[PBEsol] (101) surface of α-cristobalite SiO2 with 4.9 Q³ silanols/nm², band of the bend of OH bonded to Si (mixed with the Si-O stretch of OH bonded to Si; motion of the slab's own bonds; the higher in wavenumber of 2 such; one mode per cell) at the reacting site after the step Hf-O-H* + TiCl4 → Hf-O-TiCl3* + HCl (earlier: HfCl4 binds at O-H and loses Cl as HCl, then H2O replaces the grafted group's Cl with OH, releasing HCl (three times)), cell area 1.6 nm² (remark: not checked against measurements; the product may have lower forms): IR intensity per cell with the field normal to the surface = 6.4 km/mol